DFT results

[r2SCAN+rVV10] model SiOCH: methylated a-SiO₂, 2.8 Si-CH₃ nm⁻², 1.4 OH nm⁻², reaction O-H* + MoCl5 → O-MoCl4* + HCl at a full inhibitor layer of (dimethylamino)trimethylsilane (bound by SiMe3(NMe2) + H* → SiC3H9* + C2H7N; 0.7 per nm²), in-plane cell area 1.45 nm² (remark: one patch of a glass that a learned potential made; the slab may have a lower form): d(H–Cl) of the reacting pair at the TS = 1.47 Å, d(Mo–O) of the reacting pair at the TS = 2.02 Å, d(O–H) of the reacting pair at the TS = 1.32 Å, d(Mo–Cl) of the reacting pair at the TS = 2.63 Å